First-principles data

We ran r2SCAN+rVV10 on an F atom (bonded to Ga and Zn of the surface) of reacted F2 (split into F (on Ga and Zn) and F (on Ga)) on amorphous InGaZnO₄ surface with OH at an areal density of 6.9 nm⁻² (adsorption density 0.86 nm⁻²) (remark: one small patch, and a learned potential made the glass; the surface is metastable, as it has a lower form; other products may be lower) and found that its adsorbate–surface F–Ga bond length is 1.97 angstrom, its adsorbate–surface F–Zn bond length is 2.09 angstrom and its height above the topmost non-hydrogen atom of the adsorbate-free surface is -0.2 angstrom.